formula & space group & functional & result \\
\hline
Ba7Cu3H17 & P31c & r2SCAN & pressure derivative of the band gap -14.5 meV/GPa; calculated bandgap volume deformation potential α_V 0.46 eV; calculated direct-gap volume deformation potential a_V 0.13 eV; bulk modulus (K) 32.0 GPa \\
triclinic zinc molybdate & - & r2SCAN & pressure derivative of the band gap -8.5 meV/GPa; calculated bandgap volume deformation potential α_V 0.59 eV; calculated direct-gap volume deformation potential a_V 0.45 eV; bulk modulus (K) 69.8 GPa \\
LaAs₃S₆ & P2₁/m, no. 11 & r²SCAN+rVV10 & pressure derivative of the band gap 56.2 meV/GPa; calculated bandgap volume deformation potential α_V -1.31 eV; calculated direct-gap volume deformation potential a_V -1.92 eV; bulk modulus (K) 23.4 GPa \\
silver(II) triflate (AgC₂S₂O₆F₆) & P1̄, no. 2 & r²SCAN+rVV10 & pressure derivative of the band gap -12.7 meV/GPa; calculated bandgap volume deformation potential α_V 0.21 eV; calculated direct-gap volume deformation potential a_V 0.03 eV; logarithmic volume derivative of the magnetic moment -0.08; bulk modulus (K) 16.8 GPa \\
GeP2 & Pbam & r²SCAN+rVV10 & pressure derivative of the band gap -74.6 meV/GPa; calculated bandgap volume deformation potential α_V 1.52 eV; calculated direct-gap volume deformation potential a_V 1.55 eV; bulk modulus (K) 20.4 GPa \\
ordered In₀.₇₅Al₀.₂₅As & P4̄3m, no. 215 & r²SCAN+rVV10 & pressure derivative of the band gap 97.9 meV/GPa; calculated bandgap volume deformation potential α_V -6.30 eV; calculated direct-gap volume deformation potential a_V -6.30 eV; bulk modulus (K) 64.4 GPa \\
WVMg₂O₆ & P2₁/c, no. 14 & r²SCAN+U & pressure derivative of the band gap -5.9 meV/GPa; calculated bandgap volume deformation potential α_V 1.09 eV; calculated direct-gap volume deformation potential a_V -0.89 eV; logarithmic volume derivative of the magnetic moment 0.21; bulk modulus (K) 185 GPa \\
ScMgCuTe₃ & P2₁/m, no. 11 & r²SCAN+rVV10 & pressure derivative of the band gap -24.0 meV/GPa; calculated bandgap volume deformation potential α_V 1.16 eV; calculated direct-gap volume deformation potential a_V 1.18 eV; bulk modulus (K) 48.4 GPa \\
AcCsF₄ & P4/mmm, no. 123 & r2SCAN & pressure derivative of the band gap 110 meV/GPa; calculated bandgap volume deformation potential α_V -5.53 eV; calculated direct-gap volume deformation potential a_V -4.57 eV; bulk modulus (K) 50.3 GPa \\
ZrCu₂Se₃ & C2/m, no. 12 & r2SCAN & pressure derivative of the band gap -43.6 meV/GPa; calculated bandgap volume deformation potential α_V 2.11 eV; calculated direct-gap volume deformation potential a_V 0.93 eV; bulk modulus (K) 48.5 GPa \\
CrY₂N₄ & P2₁/m, no. 11 & r2SCAN & pressure derivative of the band gap -5.2 meV/GPa; calculated bandgap volume deformation potential α_V 0.53 eV; calculated direct-gap volume deformation potential a_V 0.21 eV; bulk modulus (K) 102 GPa \\
CeNbO4 & I41/a & r²SCAN+U & pressure derivative of the band gap -51.2 meV/GPa; calculated bandgap volume deformation potential α_V 6.09 eV; calculated direct-gap volume deformation potential a_V 5.21 eV; logarithmic volume derivative of the magnetic moment 0.04; bulk modulus (K) 119 GPa \\
Y₂EuSe₄ & Pnma, no. 62 & r²SCAN+rVV10 & pressure derivative of the band gap -31.4 meV/GPa; calculated bandgap volume deformation potential α_V 1.69 eV; calculated direct-gap volume deformation potential a_V 1.69 eV; logarithmic volume derivative of the magnetic moment 0.03; bulk modulus (K) 53.9 GPa \\
ZrAg₂CaF₈ & I4̄, no. 82 & r2SCAN & pressure derivative of the band gap -17.8 meV/GPa; calculated bandgap volume deformation potential α_V 1.29 eV; calculated direct-gap volume deformation potential a_V 1.29 eV; bulk modulus (K) 72.6 GPa \\
MgCaGe & Pnma, no. 62 & r2SCAN & pressure derivative of the band gap -11.5 meV/GPa; calculated bandgap volume deformation potential α_V 0.59 eV; calculated direct-gap volume deformation potential a_V 1.42 eV; bulk modulus (K) 51.1 GPa \\
C₁₆H₂₄Br₂O₈ & P1̄, no. 2 & r²SCAN+rVV10 & pressure derivative of the band gap -134 meV/GPa; calculated bandgap volume deformation potential α_V 1.84 eV; calculated direct-gap volume deformation potential a_V 1.81 eV; bulk modulus (K) 13.8 GPa \\